Simulation summary

- clean copper (100) surface, ordered monolayer of the phosphonic acid C10H6F17O3P (R-PO(OH)2 → RPO3H* + ½ H2, R = 1H,1H,2H,2H-perfluorodecyl), molecular coverage 2.25 nm⁻², 1 per periodic cell: optB88-vdW on rev-vdW-DF2 geometries (remark: not checked against measurements; noisy by about 0.05 eV) work function of the unfunctionalized surface 4.85 eV